With r²SCAN, we obtain for ordered MgGe0.5Si0.5O3 [Cc] (uniaxially strained by +3.6% along [010], zero transverse strain) an average nearest-neighbor distance ⟨dNN⟩ of 1.749 Å, a minimum first-shell distance around Si of 1.616 Å and a longest Si bond length in the first coordination shell of 1.660 Å.
With GGA-PBEsol, we obtain for ordered Cs2Sn0.5Ge0.5Br6 [R-3m] (applied [1-100]–[0001] shear of +1.12%) an average nearest-neighbor distance ⟨dNN⟩ of 2.828 Å, a minimum first-shell distance around Ge of 2.494 Å and a longest Ge bond length in the first coordination shell of 2.497 Å.